First-principles data

Compound & Space group & System & Functional & Remark & Substitution energy [eV] \\
\hline
Cr3C2 (chrome carbide) & Cmcm, #63 & indium atom occupying a chromium lattice site (site 1 of 2), substituted fraction x = 1/18 & MACE-MPA-0 (machine-learned potential) & - & 4.37 \\
V3C & Cmcm, #63 & oxygen atom occupying a carbon lattice site, substituted fraction x = 1/6 & r2SCAN+rVV10 & - & -1.61 \\
AlPtRuMo5 & Pmm2, #25 & palladium atom occupying a platinum lattice site, substituted fraction x = 1/4 & r2SCAN+rVV10 & - & 0.83 \\
PdCoLaSb2 & Cmme, #67 & manganese atom occupying a cobalt lattice site, substituted fraction x = 1/6 & PBEsol & - & 1.03 \\
NiFe2Hf3 & P4/mmm, #123 & platinum atom occupying a nickel lattice site, substituted fraction x = 1/4 & r²SCAN & - & -1.25 \\
Co7Nb3Ta3 & R3m, #160 & tungsten atom occupying a tantalum lattice site (16-fold site), substituted fraction x = 1/12 & r2SCAN+SOC & - & 0.67 \\
InTa3 & Pm-3n, #223 & magnesium atom occupying an indium lattice site, substituted fraction x = 1/8 & rev-vdW-DF2 & doubtful: it includes the strain energy of another functional's geometry & 0.86 \\
CoSn2 (cobalt distannide) & I4/mcm, #140 & scandium atom occupying a cobalt lattice site, substituted fraction x = 1/8 & MACE-MPA-0 (machine-learned potential) & - & -0.43 \\
SnAl5Ba5 & P-6m2, #187 & cadmium atom occupying a tin lattice site, substituted fraction x = 1/4 & PBEsol & - & 1.53 \\
BiSn3Pd4Ba2 & C222, #21 & gallium atom occupying a tin lattice site (5-fold site), substituted fraction x = 1/9 & PBEsol & - & 0.12 \\
CaPdSi & P21/c & Co substituting for Pd, 1 in 8 & PET-OMat-S (machine-learned potential) & - & 1.16 \\
ZnTi2N MAX phase & - & palladium atom occupying a zinc lattice site, substituted fraction x = 1/8 & MACE-MPA-0 (machine-learned potential) & - & -0.49 \\
Y3SbO7 & Cmcm, #63 & tin atom occupying an antimony lattice site, substituted fraction x = 1/4 & PBEsol & - & 1.36 \\
Ba2LaCu3O7 & P4mm & C substituting for O (site 3 of 4), 1 in 28 & PBEsol & - & 6.66 \\
B20 AlPd & - & ruthenium atom occupying a palladium lattice site, substituted fraction x = 1/16 & HSE06 & - & 1.07 \\
CaB2GeO6 & R-3, #148 & lead atom occupying a germanium lattice site, substituted fraction x = 1/4 & PBEsol & - & 3.07 \\